Calculated properties

Task: estimate the Boltzmann equation in r2SCAN+U result for triclinic O7TiV2 (P-1, No. 2) (temperature: 300).
Answer: r2SCAN+U BTE lattice thermal conductivity κ_lat at 300 K, averaged over x, y and z 1.71 W/m·K, κ_lat along the lowest-conductivity axis (T = 300 K, BTE, r²SCAN+U) 1.28 W/m·K, κL,max/κL,min at 300 K from the r²SCAN+U phonon BTE 1.66, mode-averaged phonon linewidth normalized by frequency at 300 K in r2SCAN with a Hubbard U correction 5.1 % and fraction of the lattice thermal conductivity from wave-like tunneling at 300 K in r2SCAN with a Hubbard U correction 35 %

Task: estimate the Boltzmann equation in r2SCAN+U result for monoclinic CuNaO2 (C2/m, No. 12) (temperature: 300).
Answer: r2SCAN+U BTE lattice thermal conductivity κ_lat at 300 K, averaged over x, y and z 18.55 W/m·K, lattice thermal conductivity along the least conductive direction at 300 K (r2SCAN+U) 5.92 W/m·K, maximum-to-minimum directional phonon thermal conductivity ratio at 300 K from r²SCAN+U 6.8, mode-averaged phonon linewidth normalized by frequency at 300 K in r2SCAN with a Hubbard U correction 1.8 % and relative contribution of phonon coherences to the lattice thermal conductivity at 300 K (BTE, r2SCAN+U) 1.15 %

Q: What does Boltzmann equation in r2SCAN+U give for CuBe3AlO5 (R3m) (temperature: 300, grain: 20)?
A: The r2SCAN+U BTE lattice thermal conductivity κ_lat at 300 K, averaged over x, y and z is 85.23 W/m·K, the κ_lat along the lowest-conductivity axis (T = 300 K, BTE, r²SCAN+U) is 34.11 W/m·K, the κL,max/κL,min at 300 K from the r²SCAN+U phonon BTE is 3.25, the mean fractional linewidth ⟨Γ/ω⟩ at T = 300 K from the r2SCAN+U phonon Boltzmann equation is 0.37 %, the relative contribution of phonon coherences to the lattice thermal conductivity at 300 K (BTE, r2SCAN+U) is 0.29 % and the r2SCAN+U direction-averaged lattice thermal conductivity κL for 20 nm grains at 300 K is 23.5 W/m·K.

Q: What does Boltzmann equation in r2SCAN+U give for hexagonal MoNaO2 (P6_3/mmc, No. 194) (temperature: 300) (remark: without scattering by spins)?
A: The r2SCAN+U BTE lattice thermal conductivity κ_lat at 300 K, averaged over x, y and z is 17.66 W/m·K, the lattice thermal conductivity along the least conductive direction at 300 K (r2SCAN+U) is 7.02 W/m·K and the maximum-to-minimum directional phonon thermal conductivity ratio at 300 K from r²SCAN+U is 3.3.

Task: estimate the Boltzmann equation in r2SCAN+U result for monoclinic Na2O7Ti3 (P2_1/m, No. 11) (temperature: 300).
Answer: r2SCAN+U BTE lattice thermal conductivity κ_lat at 300 K, averaged over x, y and z 2.22 W/m·K, lattice thermal conductivity along the least conductive direction at 300 K (r2SCAN+U) 1.28 W/m·K, maximum-to-minimum directional phonon thermal conductivity ratio at 300 K from r²SCAN+U 2.3, mode-averaged phonon linewidth normalized by frequency at 300 K in r2SCAN with a Hubbard U correction 6.9 % and relative contribution of phonon coherences to the lattice thermal conductivity at 300 K (BTE, r2SCAN+U) 34.37 %

Task: estimate the Boltzmann equation in r2SCAN+U result for monoclinic NaNi2O4 (P2_1/m, No. 11) (temperature: 300) (remark: without scattering by spins).
Answer: r2SCAN+U BTE lattice thermal conductivity κ_lat at 300 K, averaged over x, y and z 13.61 W/m·K, lattice thermal conductivity along the least conductive direction at 300 K (r2SCAN+U) 3.33 W/m·K and maximum-to-minimum directional phonon thermal conductivity ratio at 300 K from r²SCAN+U 6.9

Task: estimate the Boltzmann equation in r2SCAN+U result for orthorhombic F2V (Pnma, No. 62) (temperature: 300) (remark: without scattering by spins).
Answer: r2SCAN+U BTE lattice thermal conductivity κ_lat at 300 K, averaged over x, y and z 8.37 W/m·K, lattice thermal conductivity along the least conductive direction at 300 K (r2SCAN+U) 3.84 W/m·K and maximum-to-minimum directional phonon thermal conductivity ratio at 300 K from r²SCAN+U 4

Q: What does Boltzmann equation in r2SCAN+U give for orthorhombic CuKO2 (Cmcm, No. 63) (temperature: 300)?
A: The r2SCAN+U BTE lattice thermal conductivity κ_lat at 300 K, averaged over x, y and z is 6.20 W/m·K, the lattice thermal conductivity along the least conductive direction at 300 K (r2SCAN+U) is 2.04 W/m·K, the maximum-to-minimum directional phonon thermal conductivity ratio at 300 K from r²SCAN+U is 6.5, the mode-averaged phonon linewidth normalized by frequency at 300 K in r2SCAN with a Hubbard U correction is 2.5 % and the relative contribution of phonon coherences to the lattice thermal conductivity at 300 K (BTE, r2SCAN+U) is 4.11 %.

Q: What does Boltzmann equation in r2SCAN+U give for ZnMnIn4O8 (F-43m) (temperature: 300, grain: 50) (remark: without scattering by spins)?
A: The r2SCAN+U BTE lattice thermal conductivity κ_lat at 300 K, averaged over x, y and z is 15.23 W/m·K, the κ_lat along the lowest-conductivity axis (T = 300 K, BTE, r²SCAN+U) is 15.23 W/m·K, the κL,max/κL,min at 300 K from the r²SCAN+U phonon BTE is 1.00 and the r2SCAN+U direction-averaged lattice thermal conductivity κL for 50 nm grains at 300 K is 5.4 W/m·K.

Q: What does Boltzmann equation in r2SCAN+U give for rhombohedral Nb3O6Ti (R-3, No. 148) (temperature: 300, grain: 50)?
A: The r2SCAN+U BTE lattice thermal conductivity κ_lat at 300 K, averaged over x, y and z is 12.77 W/m·K, the κ_lat along the lowest-conductivity axis (T = 300 K, BTE, r²SCAN+U) is 12.07 W/m·K, the κL,max/κL,min at 300 K from the r²SCAN+U phonon BTE is 1.17, the mean fractional linewidth ⟨Γ/ω⟩ at T = 300 K from the r2SCAN+U phonon Boltzmann equation is 1.11 %, the relative contribution of phonon coherences to the lattice thermal conductivity at 300 K (BTE, r2SCAN+U) is 2.47 % and the r2SCAN+U direction-averaged lattice thermal conductivity κL for 50 nm grains at 300 K is 4.6 W/m·K.

Task: estimate the Boltzmann equation in r2SCAN+U result for γ-Ni2O4Si (temperature: 300, grain: 20) (remark: without scattering by spins).
Answer: r2SCAN+U BTE lattice thermal conductivity κ_lat at 300 K, averaged over x, y and z 28.11 W/m·K, κ_lat along the lowest-conductivity axis (T = 300 K, BTE, r²SCAN+U) 28.11 W/m·K, κL,max/κL,min at 300 K from the r²SCAN+U phonon BTE 1.00 and r2SCAN+U direction-averaged lattice thermal conductivity κL for 20 nm grains at 300 K 7.0 W/m·K

Q: What does Boltzmann equation in r2SCAN+U give for cubic Cr3Ni2O12Rb2 (P2_13, No. 198) (temperature: 300) (remark: without scattering by spins)?
A: The r2SCAN+U BTE lattice thermal conductivity κ_lat at 300 K, averaged over x, y and z is 0.90 W/m·K, the κ_lat along the lowest-conductivity axis (T = 300 K, BTE, r²SCAN+U) is 0.90 W/m·K and the κL,max/κL,min at 300 K from the r²SCAN+U phonon BTE is 1.00.